Computed values

A sheet of NbSSe (R3m) (4 layers) was studied in PBE+D3(BJ), where its density of states N(E) averaged over approximately E_F ± 0.2 eV equals 0.888 states/eV per atom.
the (110) ordered Zr0.5Ti0.5Si2 surface (F222) (6.4 Å film) was studied in RPBE, where its density of states N(E) averaged over approximately E_F ± 0.2 eV equals 0.515 states/eV per atom.
Within DFT (PBE), the (010) PdNiGeSi surface (P21/m) (3.4 Å film) is found to have a density of states N(E) averaged over approximately E_F ± 0.2 eV of 0.474 states/eV per atom.
the (101) Zr2Ni surface (I4/mcm) (10.0 Å film) was studied in r2SCAN meta-GGA, where its density of states N(E) averaged over approximately E_F ± 0.2 eV equals 1.036 states/eV per atom.
Within DFT (PBE), the (110) Heusler MnAu2Al surface (6.8 Å film) is found to have a density of states N(E) averaged over approximately E_F ± 0.2 eV of 0.491 states/eV per atom, a DOS spin polarization near E_F of -17.30 % and a largest local magnetic moment (spin contribution) of 3.946 Bohr magnetons.
A (001)-oriented film of columbium carbide (about 11 Å thick) was studied in MS2, where its density of states N(E) averaged over approximately E_F ± 0.2 eV equals 0.352 states/eV per atom.
the (11-20) HfVN2 surface (P-6m2) (4.4 Å film) was studied in r2SCAN meta-GGA, where its density of states N(E) averaged over approximately E_F ± 0.2 eV equals 0.797 states/eV per atom.
LaCu2Si2 (I4/mmm) was studied in r2SCAN meta-GGA, where its density of states N(E) averaged over approximately E_F ± 0.2 eV equals 0.273 states/eV per atom.
Within DFT (PBE), the (010) ordered W0.5Mo0.5Si2 surface (Cmmm) (11.8 Å film) is found to have a density of states N(E) averaged over approximately E_F ± 0.2 eV of 0.414 states/eV per atom.
Within vdW-DF-cx, the (110) CoCuAl2 surface (P4/mmm) (6.1 Å film) is found to have a density of states N(E) averaged over approximately E_F ± 0.2 eV of 0.580 states/eV per atom and a DOS spin polarization near E_F of -8.08 %.
Within DFT (PBE), D022 tantalum trialuminide (I4/mmm) is found to have a density of states N(E) averaged over approximately E_F ± 0.2 eV of 0.164 states/eV per atom and an average v_F of 3.468 10⁵ m/s.
Within revPBE, the (100) surface of Nb2WMo2 (C2/m) (19.5 Å film) is found to have a density of states N(E) averaged over approximately E_F ± 0.2 eV of 0.618 states/eV per atom.
The (010) surface of α-ZrSi (Pnma) (3.8 Å film) was studied in r2SCAN meta-GGA, where its density of states N(E) averaged over approximately E_F ± 0.2 eV equals 0.487 states/eV per atom.
the (11-20) Sc2V surface (P-6m2) (9.4 Å film) was studied in DFT (PBEsol), where its density of states N(E) averaged over approximately E_F ± 0.2 eV equals 1.120 states/eV per atom, its DOS spin polarization near E_F equals -31.68 % and its largest local magnetic moment (spin contribution) equals 2.090 Bohr magnetons.
the (100) Ir3Rh surface (I4/mmm) (7.6 Å film) was studied in DFT (PBE), where its density of states N(E) averaged over approximately E_F ± 0.2 eV equals 1.579 states/eV per atom.
Within DFT (PBE), the (10-10) TaAl surface (R-3m) (6.8 Å film) is found to have a density of states N(E) averaged over approximately E_F ± 0.2 eV of 0.844 states/eV per atom.
The (001) surface of TiAl4 (Immm) (7.0 Å film) was studied in DFT-LDA, where its density of states N(E) averaged over approximately E_F ± 0.2 eV equals 1.049 states/eV per atom.
Within DFT (PBEsol), the (010) FeCoB2 surface (Pmc21) (11.7 Å film) is found to have a density of states N(E) averaged over approximately E_F ± 0.2 eV of 0.727 states/eV per atom, a DOS spin polarization near E_F of -40.05 % and a largest local magnetic moment (spin contribution) of 2.008 Bohr magnetons.
the (110) TaNiSi surface (F-43m) (7.9 Å film) was studied in DFT (PBEsol), where its density of states N(E) averaged over approximately E_F ± 0.2 eV equals 0.410 states/eV per atom.
MoB4 (Immm) was studied in r2SCAN meta-GGA, where its density of states N(E) averaged over approximately E_F ± 0.2 eV equals 0.076 states/eV per atom, its Hill shear modulus equals 254.2 GPa and its Young's modulus E in the Hill approximation equals 588.9 GPa.
Within optB88-vdW, the (100) ordered TiNiGe0.5Si0.5 surface (Pmn21) (7.3 Å film) is found to have a density of states N(E) averaged over approximately E_F ± 0.2 eV of 1.024 states/eV per atom.
Within DFT (PBEsol), FeB-type titanium monosilicide is found to have a density of states N(E) averaged over approximately E_F ± 0.2 eV of 0.297 states/eV per atom.
Within optB86b-vdW, a 2D slab of PbSnSe2Te (R3m) (2 layers) is found to have a density of states N(E) averaged over approximately E_F ± 0.2 eV of 0.420 states/eV per atom.
Ca2PtZn (Amm2) was studied in BLYP, where its density of states N(E) averaged over approximately E_F ± 0.2 eV equals 0.556 states/eV per atom and its average v_F equals 4.896 10⁵ m/s.